Computed values

We ran rVV10 on W2HfO8 (P-3m1, No. 164) ((0001) biaxial strain, ε = -0.8%) (remark: doubtful: it relaxed to a cell whose proportions differ from the given one's by over 8%) and found that its atomic volume is 16.2 A^3/atom.

We ran rVV10 on Ga2NiS4 (C2/m, No. 12) and found that its maximum spin magnetic moment on a single atom is 1.203 μ_B.